DFT results

IrTa2 in I4/mcm, #140; DFT (LDA); electronic DOS in a window of about ±0.2 eV centered on the Fermi energy: 0.791 states/eV per atom
Sr3VPO8 in R3m, at 2.5 GPa; hybrid DFT (HSE06); wavenumber of the lowest-lying optical phonon at the Brillouin zone centre (negative if imaginary): -65.02 1/cm